{"formula": "Y2Pd2O5", "sg": "P42/m", "xc": "DFT (PBEsol)", "formation energy [eV per atom]": -2.26}
{"formula": "Ga5As4Sb", "sg": "I-4m2, tetragonal", "xc": "r2SCAN meta-GGA", "formation energy [eV per atom]": -0.39}
{"formula": "Al3GaAs4", "sg": "P-3m1, trigonal", "xc": "SevenNet-l3i5 (machine-learned potential)", "formation energy [eV per atom]": -0.21}
{"formula": "BiKSSe", "sg": "R3m, rhombohedral", "xc": "r2SCAN meta-GGA", "formation energy [eV per atom]": -0.92}
{"formula": "Sr2GeS4", "sg": "P2_1/m, monoclinic", "xc": "r2SCAN+rVV10", "formation energy [eV per atom]": -1.72}
{"formula": "CaLi2Se2", "sg": "P-3m1, trigonal", "xc": "PBEsol+D3(BJ)", "formation energy [eV per atom]": -1.61}
{"formula": "SnHf3", "sg": "Pm-3n, cubic", "xc": "mBEEF", "formation energy [eV per atom]": -0.29}
{"formula": "TaTiO4", "sg": "I4_1md, tetragonal", "xc": "BEEF-vdW", "formation energy [eV per atom]": -2.90}